First-principles data

According to r2SCAN, CuWSe4 (P2/c) has an energy of formation of -0.15 eV/atom.
At the PET-OMat-S (machine-learned potential) level, Hf2TaNbC4 (P2/m) shows an energy of formation of -0.83 eV/atom.
According to PBEsol, Na3TeO3F3 (R3) has an energy of formation of -1.95 eV/atom.
At the r2SCAN+rVV10 level, Ti3Co4Zn (R-3m) shows an energy of formation of -0.39 eV/atom.
At the PET-MAD-S 1.6 (machine-learned potential) level, RbLi2CuSe2 (I4mm) shows an energy of formation of -1.08 eV/atom.
According to PBEsol, YScHf (I4mm) has an energy of formation of 0.10 eV/atom.
At the r2SCAN+rVV10 level, Y2SeO5 (Aem2) shows an energy of formation of -2.83 eV/atom.
At the LDA level, Pb3Ge2Si (P3m1) shows an energy of formation of 0.27 eV/atom.
According to PBEsol, In6As5Sb (Pmm2) has an energy of formation of -0.16 eV/atom.
At the SG4 level, AlGeSb (R-3m) shows an energy of formation of 0.11 eV/atom.
At the LDA level, Ag2ZnSiTe4 (I-42m) shows an energy of formation of 0.01 eV/atom.
At the HSE06 level, Au2ZnSiSe4 (I-4) shows an energy of formation of -0.34 eV/atom.